Calculated properties

initially bare Ge(100), with buckled dimers (p(2×2)), after adsorbing 4.7 HBr per nm², 1.28 nm² cell by RPBE//r2SCAN+rVV10 (remark: a rebuilt layer, which a real surface needn't reach; r2SCAN+rVV10 missed its lab check on level shifts) => shift of the vacuum level from the unmodified surface (against the potential deep in the slab) 0.90 eV
otherwise bare anatase TiO2(101) slab carrying 0.9 adsorbed HBr per nm², 1.16 nm² cell by rev-vdW-DF2//r2SCAN+rVV10 => shift of the vacuum level from the unmodified surface (against the potential deep in the slab) 0.30 eV
InP(110) slab, initially bare, with F surface coverage of 5.4 atoms per square nanometre, 1.47 nm² cell by HSE06//r2SCAN+rVV10 (remark: a rebuilt layer, which a real surface needn't reach; r2SCAN+rVV10 missed its lab check on level shifts) => shift of the vacuum level from the unmodified surface (against the potential deep in the slab) 0.49 eV
amorphous Si3N4 with NH2 and NH (rearranged, 5.2 HF adsorbed per nm²), 1.16 nm² cell by RPBE//r2SCAN+rVV10 (remark: a rebuilt layer, which a real surface needn't reach; one patch of a glass that a learned potential made) => shift of the vacuum level from the unmodified surface (against the potential deep in the slab) 0.25 eV
rearranged configuration of the OH-covered amorphous InGaZnO4 surface after exchange of 0.9 OH groups per nm² for F, 1.16 nm² cell by r2SCAN+rVV10 (remark: one patch of a glass that a learned potential made) => shift of the vacuum level from the unmodified surface (against the potential deep in the slab) 0.07 eV
F/diamond(100), coverage 2.0 F nm⁻², adsorbed on the clean 2×1 reconstruction with symmetric dimers, 1.01 nm² cell by HSE06//r2SCAN+rVV10 (remark: r2SCAN+rVV10 missed its lab check on level shifts; r2SCAN+rVV10's magnetism here may be an artefact) => shift of the vacuum level from the unmodified surface (against the potential deep in the slab) 0.30 eV
Br/Si(100), coverage 10.2 Br nm⁻², adsorbed on the clean p(2×2) buckled-dimer reconstruction, 1.18 nm² cell by rev-vdW-DF2//r2SCAN+rVV10 (remark: a rebuilt layer, which a real surface needn't reach; r2SCAN+rVV10 missed its lab check on level shifts) => shift of the vacuum level from the unmodified surface (against the potential deep in the slab) 0.54 eV
hydroxylated β-Ga2O3(010) surface (initially 5.8 terminal OH nm⁻² and 5.8 bridging OH nm⁻²) at an adsorbed HF coverage of 0.7 nm⁻², 1.37 nm² cell by r2SCAN+rVV10 => shift of the vacuum level from the unmodified surface (against the potential deep in the slab) 0.23 eV
Si0.5Ge0.5(100)-(2×1) precovered with 1 ML H (one per dimer atom), after adsorptive uptake of 0.8 O/nm², 1.23 nm² cell by RPBE//r2SCAN+rVV10 (remark: a rebuilt layer, which a real surface needn't reach; one random arrangement of the alloy; r2SCAN+rVV10 missed its lab check on level shifts) => shift of the vacuum level from the unmodified surface (against the potential deep in the slab) 0.04 eV
hydroxylated monoclinic HfO2(-111), with 2.3 terminal OH and 2.3 bridging OH per nm², after replacing 0.8 OH per nm² by Cl, 1.31 nm² cell by rev-vdW-DF2//r2SCAN+rVV10 => shift of the vacuum level from the unmodified surface (against the potential deep in the slab) -0.19 eV
MgO(111) (hydroxylated, initial bridging OH: 13.1 nm⁻², HF adsorbed: 8.7 nm⁻²), 0.92 nm² cell by HSE06//r2SCAN+rVV10 (remark: a rebuilt layer, which a real surface needn't reach) => shift of the vacuum level from the unmodified surface (against the potential deep in the slab) 3.46 eV
siloxane-bridged α-quartz SiO2(0001) with 3.5 HBr/nm² adsorbed on the bare surface, 1.44 nm² cell by HSE06//r2SCAN+rVV10 (remark: a rebuilt layer, which a real surface needn't reach) => shift of the vacuum level from the unmodified surface (against the potential deep in the slab) -0.62 eV